Computed values

We ran r2SCAN+rVV10 on the reaction Ti* + H(Me2amd)(g) → Ti(Me2amd)* + H* (on O) (Me2amd = N,N'-dimethylacetamidinate) at a top Ti atom (originally bonded to 5 O) on clean anatase TiO$_{2}$(101) (1.55 nm² cell) (remark: not checked against measurements; a state may be metastable) and found that its reaction energy of the ligand's uptake is -1.12 eV. We ran rev-vdW-DF2//r2SCAN+rVV10 on the reaction Al(acac)2* + F* + Sn(acac)2(g) → Al(acac)3* + SnF(acac)(g) at a top Al atom (originally bonded to 4 F and 2 O) on amorphous AlOF (in a rebuilt form of the surface, 1.39 nm² cell) (remark: not checked against measurements; a state may be metastable; crowded by its periodic images; one site of one small amorphous model) and found that its reaction energy of the ligand's uptake is 1.23 eV. We ran rev-vdW-DF2//r2SCAN+rVV10 on the reaction InCl3(CO)* + CO(g) → InCl3(CO)2* at a top In atom (originally bonded to 5 O) on In$_{2}$O$_{3}$ (bixbyite), (111) surface, no adsorbates (1.78 nm² cell) (remark: not checked against measurements; a state may be metastable) and found that its reaction energy of the ligand's uptake is -0.20 eV. When the reaction Al(hfac)* + F* + Hhfac(g) → Al(hfac)2* + HF(g) at the added Al atom (originally bonded to 5 F) on (01$\bar{1}$2) face of α-AlF$_{3}$ after addition of one AlF$_{3}$ formula unit (1.92 nm² cell) is calculated with RPBE//r2SCAN+rVV10 (remark: not checked against measurements; a state may be metastable; crowded by its periodic images), the reaction energy of the ligand's uptake is 0.49 eV. When the reaction HfI3* + F* + SiI4(g) → HfI4* + SiFI3(g) at a top Hf atom (originally bonded to 6 F) on (100) HfF$_{4}$ (1.52 nm² cell) is calculated with ωB97M-V//r2SCAN+rVV10 (remark: not checked against measurements), the reaction energy of the ligand's uptake is 0.73 eV. We ran r2SCAN+rVV10 on the reaction Zn(CH3COO)* + F* + CH3COOH(g) → Zn(CH3COO)2* + HF(g) at a top Zn atom (originally bonded to 4 F and 1 O) on surface-fluorinated wurtzite ZnO(10$\bar{1}$0), θ(F) = 11.9 nm⁻² (1.34 nm² cell) (remark: not checked against measurements; the surface is metastable, as it has a lower form) and found that its reaction energy of the ligand's uptake is -0.94 eV. When the reaction Hf* + pyridine(g) → Hf(py)* (py = pyridine) at a top Hf atom (originally bonded to 5 F and 1 O) on a-HfO$_{2}$ surface, F surface density 6.7 nm⁻² (1.19 nm² cell) is calculated with HSE06-D3(BJ)//r2SCAN+rVV10 (remark: not checked against measurements; a state may be metastable; one patch of a glass that a learned potential made; the surface is metastable, as it has a lower form), the reaction energy of the ligand's uptake is -1.28 eV. When the reaction Si* + F* + SiCl4(g) → SiCl* + SiFCl3(g) at a top Si atom (originally bonded to 3 O and 1 F) on amorphous SiO2 with 4.1 F per nm² (1.45 nm² cell) is calculated with ωB97M-V//r2SCAN+rVV10 (remark: not checked against measurements; one patch of a glass that a learned potential made), the reaction energy of the ligand's uptake is 0.02 eV. We ran r2SCAN+rVV10 on the reaction Ni* + Cl* + HI(g) → NiI* + HCl(g) at a top Ni atom (originally bonded to 5 Cl) on (10$\bar{1}$4) NiCl$_{2}$ (1.44 nm² cell) (remark: not checked against measurements) and found that its reaction energy of the ligand's uptake is -0.16 eV. We ran ωB97M-V//r2SCAN+rVV10 on the reaction MgCl* + F* + HCl(g) → MgCl2* + HF(g) at a top Mg atom (originally bonded to 5 F) on (110) MgF$_{2}$ (1.58 nm² cell) (remark: not checked against measurements; a state may be metastable) and found that its reaction energy of the ligand's uptake is 0.22 eV. We ran r2SCAN+rVV10 on the reaction Ga(NMe2)* + F* + HNMe2(g) → Ga(NMe2)2* + HF(g) at a top Ga atom (originally bonded to 3 F and 2 O) on fluorinated β-Ga$_{2}$O$_{3}$ (010) surface with an F coverage of 11.6 nm⁻² (1.37 nm² cell) (remark: not checked against measurements; a state may be metastable; the surface is metastable, as it has a lower form) and found that its reaction energy of the ligand's uptake is 0.48 eV. We ran HSE06-D3(BJ)//r2SCAN+rVV10 on the reaction Al* + F* + HNMe2(g) → Al(NMe2)* + HF(g) at a top Al atom (originally bonded to 2 O and 2 F) on amorphous Al2O3 with 7.2 F per nm² (1.11 nm² cell) (remark: not checked against measurements; one patch of a glass that a learned potential made; the surface is metastable, as it has a lower form) and found that its reaction energy of the ligand's uptake is 0.87 eV. We ran r2SCAN+rVV10 on the reaction Mg* + Cl* + CF3COOH(g) → Mg(CF3COO)* + HCl(g) at a top Mg atom (originally bonded to 5 Cl) on (10$\bar{1}$4) MgCl$_{2}$ (1.56 nm² cell) (remark: not checked against measurements) and found that its reaction energy of the ligand's uptake is -0.23 eV. We ran RPBE//r2SCAN+rVV10 on the reaction InCl2* + F* + SiCl4(g) → InCl3* + SiFCl3(g) at a top In atom (originally bonded to 6 F) on InF3(01-12) (1.17 nm² cell) (remark: not checked against measurements; a state may be metastable) and found that its reaction energy of the ligand's uptake is -0.20 eV. We ran rev-vdW-DF2//r2SCAN+rVV10 on the reaction Zr(CH3)* + F* + CH4(g) → Zr(CH3)2* + HF(g) at a top Zr atom (originally bonded to 6 F) on amorphous ZrF$_{4}$ (1.39 nm² cell) (remark: not checked against measurements; one site of one small amorphous model) and found that its reaction energy of the ligand's uptake is 2.37 eV. When the reaction La* + CO(g) → La(CO)* at a top La atom (originally bonded to 8 Cl) on LaCl3(10-10) (1.96 nm² cell) is calculated with r2SCAN+rVV10 (remark: not checked against measurements), the reaction energy of the ligand's uptake is -0.51 eV.